We ran r2SCAN ΔSCF on an In atom (with a share of the trapped electrons; neighbours O at 2.13, 2.17 and 2.17 Å; nearest metal Ga at 2.63 Å; 3.52 Å from the defect) at interstitial H (charge -1; as a hydroxyl; nearest metals Zn at 2.6 Å, Ga at 2.6 Å, Ga at 2.7 Å, In at 3.3 Å and In at 3.3 Å) in amorphous In-Ga-Zn oxide (In:Ga:Zn = 1:3:2) (remark: not checked against measurements; a learned potential made the glass; metals trap two of the electrons, and in HSE06 such forms are almost never as stable as charge +1; without the cell's charged background, about 0.2 eV higher per unit of positive charge) and found that its In 3d core-level binding energy shift relative to the In average in the defect-free film is -0.52 eV.
When an In atom (neighbours O at 2.12, 2.18, 2.19, 2.28 and 2.50 Å; H at 1.83 Å; nearest metal Ga at 2.92 Å; 1.83 Å from the defect) at interstitial H (charge -1; as H on metal; nearest metals In at 1.8 Å, Zn at 2.0 Å, Zn at 2.4 Å, Zn at 2.5 Å and In at 3.2 Å) in amorphous InGaZnO4 of low density (5.24 g/cm³) is calculated with LAK ΔSCF on r2SCAN geometries (remark: not checked against measurements; a learned potential made the glass; usually not the lowest form at this charge; without the cell's charged background, about 0.2 eV higher per unit of positive charge), the In 3d core-level binding energy shift relative to the In average in the defect-free film is -0.26 eV.
When the nearest metal to an H on metal at an O vacancy holding one H (charge +1) in amorphous In-Ga-Zn oxide (In:Ga:Zn = 3:1:2) is calculated with HSE06 ΔSCF on r2SCAN geometries (remark: not checked against measurements; a learned potential made the glass; without the cell's charged background, about 0.2 eV higher per unit of positive charge; some sites aren't minima in HSE06; some sites include a lasting rearrangement of the glass), the avg. ΔBE(In 3d) (9 In sites, vs. mean In BE of the defect-free film) is 0.15 eV, the minimum In 3d core-level binding-energy shift over 9 In sites (relative to the In mean in the defect-free film) is -0.20 eV, the In 3d core-level shift (CLS) from the mean In 3d BE of the defect-free film, maximum across the 9 sites that are In is 0.48 eV, the In 3d XPS binding energy shift from the indium average of the defect-free film, mean of the 6 sites coordinated to 4 O and 1 H is 0.16 eV and the In 3d XPS binding energy shift from the indium average of the defect-free film, mean of the 3 sites coordinated to 5 O and 1 H is 0.14 eV.
When an In atom (with a share of the trapped electrons; neighbours O at 2.13, 2.21 and 2.46 Å; nearest metal Ga at 2.89 Å; 3.28 Å from the defect) at interstitial H (charge -1; as a hydroxyl; nearest metals Ga at 2.4 Å, Zn at 2.6 Å, In at 2.7 Å, Ga at 2.8 Å and In at 2.9 Å) in In-Ga-Zn oxide (amorphous, 3:2:1 metal atomic ratio) is calculated with HSE06 ΔSCF on r2SCAN geometries (remark: not checked against measurements; a learned potential made the glass; it may ionize in a larger cell; metals trap two of the electrons, and in HSE06 such forms are almost never as stable as charge +1; without the cell's charged background, about 0.2 eV higher per unit of positive charge), the In 3d core-level binding energy shift relative to the In average in the defect-free film is -0.46 eV.
When an In atom (with a share of the trapped electrons; neighbours O at 2.10, 2.30 and 2.33 Å; nearest metal Zn at 2.58 Å; 3.13 Å from the defect) at interstitial H (charge -1; as a hydroxyl; nearest metals Zn at 2.3 Å, Zn at 2.4 Å, Zn at 2.5 Å, In at 2.8 Å and Zn at 3.0 Å) in non-crystalline In-Zn oxide of metal composition In:Zn = 1:2 is calculated with r2SCAN ΔSCF (remark: not checked against measurements; a learned potential made the glass; metals trap two of the electrons, and in HSE06 such forms are almost never as stable as charge +1; without the cell's charged background, about 0.2 eV higher per unit of positive charge), the In 3d core-level binding energy shift relative to the In average in the defect-free film is 0.03 eV.
When an In atom (neighbours O at 1.97, 2.11, 2.12, 2.23 and 2.26 Å; nearest metal Zn at 3.07 Å) in In-Ga-Zn oxide (amorphous, 1:1:4 metal atomic ratio) (defect-free, quenched sample 1) is calculated with LAK ΔSCF on r2SCAN geometries (remark: not checked against measurements; a learned potential made the glass), the In 3d core-level binding energy shift relative to the In average in the defect-free film is -0.34 eV.
We ran HSE06 ΔSCF on r2SCAN geometries on an In atom (with a share of the trapped electrons; neighbours O at 2.15, 2.26, 2.29, 2.38 and 2.65 Å; nearest metal In at 3.04 Å; 4.92 Å from the defect) at an O vacancy holding one H (charge -1; as H on metal; the missing O was bonded to 3 In and 1 Zn; nearest metals In at 1.7 Å, Zn at 2.1 Å, In at 2.5 Å, In at 2.6 Å and In at 3.4 Å) in In-Ga-Zn oxide (amorphous, 5:1:3 metal atomic ratio) (remark: not checked against measurements; a learned potential made the glass; it may ionize in a larger cell; metals trap two of the electrons, and in HSE06 such forms are almost never as stable as charge +1; without the cell's charged background, about 0.2 eV higher per unit of positive charge) and found that its In 3d core-level binding energy shift relative to the In average in the defect-free film is -0.29 eV.
When an In atom (neighbours O at 2.06, 2.09, 2.20, 2.21, 2.28 and 2.29 Å; nearest metal Ga at 2.90 Å) in In-Ga-Zn oxide (amorphous, 1:1:2 metal atomic ratio) (defect-free, quenched sample 4) is calculated with r2SCAN ΔSCF (remark: not checked against measurements; a learned potential made the glass), the In 3d core-level binding energy shift relative to the In average in the defect-free film is -0.17 eV.